According to DFT-r2SCAN, a Hf atom occupying a Ti lattice site in orthorhombic TiMoAuAl (Pmmm) (1 out of 8) has a substitutional energy of 0.29 eV.
According to r²SCAN+SOC, a neutral vacancy on the Cu sublattice in tetragonal Rh3Cu (I4/mmm) (32-atom cell, Cu-rich growth conditions) has a formation enthalpy of 1.49 eV.
At the DFT-PBEsol level, the (100) surface of WV2O6 (P42/mnm) (9.3 Å film) shows a near-Fermi-level density of states (DOS, window half-width ≈ 0.2 eV) of 0.410 states/eV per atom, a near-E_F spin polarization of 76.92 % and a largest atomic spin magnetic moment of 1.183 μB.
According to r²SCAN+SOC, a Zn atom occupying an In lattice site in monoclinic Mg7In (C2/m) (1 out of 4) (remark: doubtful: it includes the strain energy of another functional's geometry) has a substitutional energy of 0.51 eV.
At the AM05 level, Mn substituting for Co in LaCoC2 (Cc) (1 in 8) (remark: doubtful: the moment doesn't fit the electron count, so bands are partly filled on this k-mesh) shows a net spin magnetisation per cell of 1.869 μB and a largest atomic spin magnetic moment of 1.990 μB.
At the r²SCAN+rVV10 level, a (110) slab of tetragonal NbPd2 (I4/mmm) (film thickness 4.7 Å) shows a near-Fermi-level density of states (DOS, window half-width ≈ 0.2 eV) of 0.860 states/eV per atom.
According to DFT-HSE06, a (11-20) slab of hexagonal YAuSi (P-6m2) (film thickness 6.4 Å) has a near-Fermi-level density of states (DOS, window half-width ≈ 0.2 eV) of 0.409 states/eV per atom.
At the DFT-PBEsol level, Ag substituting for Pb (site 3 of 4) in Pb4Sn3S7 (C2) (1 in 8) shows a unit cell dimension a of 7.055 Å, a lattice parameter b of 28.79 Å, a unit cell dimension c of 4.064 Å, an avg. dopant–NN distance (6 neighbors) of 2.799 Å and a change in average atomic volume of -2.715 %.
At the DFT-PBEsol level, a (101) slab of ThCr2Si2-type BaRu2As2 (film thickness 7.8 Å) shows a surface energy σ of 1.43 J m⁻².
According to DFT-PBEsol, triclinic MoPt7N16 (P-1) (dopants on mutually distant sites) (remark: doubtful: the moment doesn't fit the electron count, so bands are partly filled on this k-mesh) has a calculated energy gap between occupied and unoccupied states of 0.000 eV.
At the DFT-PBEsol level, neutral O at an interstitial site in trigonal PtPd2Te6 (P-3m1) (cell size N_atoms = 36) shows a near-Fermi-level density of states (DOS, window half-width ≈ 0.4 eV) of 0.427 states/eV per atom.
At the DFT-r2SCAN level, a (110) slab of tetragonal Co2AgAl3 (P4/mmm) (film thickness 6.0 Å) shows a near-Fermi-level density of states (DOS, window half-width ≈ 0.2 eV) of 0.720 states/eV per atom.
At the r²SCAN+D3(BJ) level, trigonal GeBiTe3 (P-31m) shows a unit cell dimension a of 7.358 Å, a unit cell dimension c of 7.280 Å, a density of 6.464 g/cm3, a mean NN distance of 2.669 Å and an avg. interlayer spacing of 7.280 Å.
At the MS1 level, a neutral Ag vacancy in Ba2CaAg2S4 (C2/m) (36-atom cell, from the pure elements) (remark: doubtful: it includes the strain energy of another functional's geometry) shows a formation enthalpy of 0.67 eV.
According to HSE06+SOC, tetragonal Cu2CdGeTe4 (I-42m) has a calculated maximum gap around the Fermi energy of 0.584 eV and a calculated energy gap between occupied and unoccupied states of 0.584 eV.
At the DFT-HSE06 level, La3Rh2PtSn3 (P-62m) shows a near-Fermi-level density of states (DOS, window half-width ≈ 0.2 eV) of 0.454 states/eV per atom.
According to DFT-r2SCAN, the (100) surface of AlB2P2As (I-4m2) (3.4 Å film) has a mean NN distance of 1.980 Å, a separation of the film's two opposite outermost atomic planes of 5.550 Å and a shortest nearest-neighbor distance of 1.904 Å.
At the DFT-r2SCAN level, tetragonal CsTl2NbTe4 (I-42m) shows a volume per atom of 40.7 Å³ per atom.
According to MACE-MPA-0+D3(BJ) (machine-learned potential), rhombohedral Sn2La3BiPb2O12 (R3) has a C44 of 30.68 GPa, a highest Γ-point phonon frequency of the simulation cell of 555.6 cm-1, a Poisson's ratio (Voigt–Reuss–Hill average) of 0.331, an aggregate compressional wave velocity V_P of 3.785 km s⁻¹, an aggregate shear-wave velocity V_S of 1.903 km s⁻¹ and a Debye temperature derived from elastic moduli of 252.2 K.
According to BEEF-vdW, a (110) slab of tetragonal Pd5Zn4Al (P4/mmm) (film thickness 6.6 Å) has a near-Fermi-level density of states (DOS, window half-width ≈ 0.2 eV) of 0.388 states/eV per atom.
At the MACE-MPA-0 (machine-learned potential) level, rhombohedral KNa2LaI6 (R3) shows an incompressibility of 12 GPa.
According to MS0, a (100) slab of orthorhombic FrCuO (Cmcm) (film thickness 15.2 Å) has a VBM depth below vacuum of 2.38 eV.
According to r²SCAN+rVV10, a neutral vacancy on the Mn sublattice (site 3 of 4) in trigonal Nb3WMn8 (P3m1) (cell size N_atoms = 36) has a near-Fermi-level density of states (DOS, window half-width ≈ 0.4 eV) of 1.278 states/eV per atom.
According to SCAN+rVV10, a neutral Pd-on-Rh antisite in RhPd3 (Pm-3m) (32-atom cell, Pd-rich) (remark: doubtful: it includes the strain energy of another functional's geometry) has a formation enthalpy of -0.02 eV.
According to SCAN+rVV10, a Zr atom occupying a Nb lattice site in rhombohedral CsNbCl6 (R-3m) (1 out of 4) has a net spin magnetisation per cell of 0.998 μB and a largest atomic spin magnetic moment of 0.096 μB.
According to DFT-r2SCAN, a (010) slab of monoclinic CaH2PbO2Br2 (Cm) (film thickness 9.7 Å) has an E_vac − E_CBM of 2.50 eV.
At the DFT-HSE06 level, a (110) slab of tetragonal ScTe (P4/nmm) (film thickness 8.4 Å) shows a calculated band gap of 0.00 eV.
According to DFT-HSE06, the (100) surface of Rh2CoSb (I4/mmm) (5.9 Å film) has a calculated band gap of 0.00 eV.
At the DFT-r2SCAN level, LiPoSeS (F222) shows a calculated band gap of 0.00 eV.
According to DFT-PBEsol, monoclinic SrY2Ni4Ga2 (C2/m) has a wavenumber of the lowest-lying optical phonon at the Brillouin zone centre (negative if imaginary) of 87.93 cm-1.
According to HISS, YRuCo2Ga4 (R-3m) has a near-Fermi-level density of states (DOS, window half-width ≈ 0.4 eV) of 0.314 states/eV per atom.
According to DFT-HSE06, tetragonal Ca2AgInSe4 (I-42m) has a G_H of 7.19 GPa, a VRH Young's modulus of 20.29 GPa, a C11 of 43.61 GPa, a C12 of 36.08 GPa, a C13 of 34.86 GPa and a C33 of 44.76 GPa.